{"compound": "LiSrC2N", "space_group": "Pm", "method": "DFT-PBEsol", "formation energy [eV per atom]": -0.34}
{"compound": "KRh4O8", "space_group": "I4/m", "method": "DFT-PBE", "formation energy [eV per atom]": -0.94}
{"compound": "FeNbBr8", "space_group": "Cmcm", "method": "r2SCAN+rVV10", "formation energy [eV per atom]": -0.86}
{"compound": "Mn3Ir5P", "space_group": "P4/nmm", "method": "DFT-r2SCAN", "formation energy [eV per atom]": -0.43}
{"compound": "CoIn2", "space_group": "Fddd", "system": "without spin polarization", "method": "DFT-PBE", "formation energy [eV per atom]": 0.03}
{"compound": "K2IBr3", "space_group": "R-3m", "method": "DFT-r2SCAN", "formation energy [eV per atom]": -1.33}
{"compound": "K2BaSrAs2", "space_group": "Pmn21", "method": "r2SCAN+rVV10", "formation energy [eV per atom]": -1.00}
{"compound": "DyPt2Ga", "space_group": "Pnma", "method": "DFT-PBE", "formation energy [eV per atom]": -1.05}
{"compound": "NaTlSe2", "space_group": "I-42d", "method": "DFT-PBE", "formation energy [eV per atom]": -0.56}
{"compound": "Na4MoO4", "space_group": "C2/m", "method": "DFT-r2SCAN", "formation energy [eV per atom]": -1.79}
{"compound": "La2SbO3(BO3)", "space_group": "Pm", "method": "DFT-PBE", "formation energy [eV per atom]": -2.66}
{"compound": "SrBiF7", "space_group": "C2/c", "method": "DFT-r2SCAN", "formation energy [eV per atom]": -2.78}
{"compound": "Mn2Pd2SbTe", "space_group": "P-4m2", "method": "DFT-r2SCAN", "formation energy [eV per atom]": -0.48}
{"compound": "NaEuOs4P4", "space_group": "Cmmm", "method": "DFT-r2SCAN", "formation energy [eV per atom]": -0.60}
{"compound": "(SBrF2)(BF4)", "space_group": "P-1", "method": "r2SCAN+D4", "formation energy [eV per atom]": -2.09}
{"compound": "LuPaIr2", "space_group": "Pmmn", "method": "DFT-r2SCAN", "formation energy [eV per atom]": -1.00}
{"compound": "AlSCl", "space_group": "Pmn21", "method": "r2SCAN+rVV10", "formation energy [eV per atom]": -1.50}
{"compound": "CrO2Cl2", "space_group": "Fdd2", "method": "DFT-PBE", "formation energy [eV per atom]": -1.28}
{"compound": "tetragonal CsPb2Br5", "space_group": "I4/mcm", "method": "DFT-PBE", "formation energy [eV per atom]": -1.18}
{"compound": "Ti2SnS5", "space_group": "C2/m", "method": "r2SCAN+rVV10", "formation energy [eV per atom]": -1.23}
{"compound": "Ra2BaPoO6", "space_group": "Fm-3m", "method": "DFT-r2SCAN", "formation energy [eV per atom]": -2.19}
{"compound": "PbSeO4", "space_group": "P21/c", "method": "DFT-HSE06", "formation energy [eV per atom]": -0.93, "experiment": "formation enthalpy = -148 kcal/mol (single crystal, 298 K)"}
{"compound": "Ni2CoGaSe4", "space_group": "P1", "method": "DFT-r2SCAN", "formation energy [eV per atom]": -0.39}
{"compound": "ScPb2", "space_group": "Cmcm", "method": "DFT-r2SCAN", "formation energy [eV per atom]": -0.31}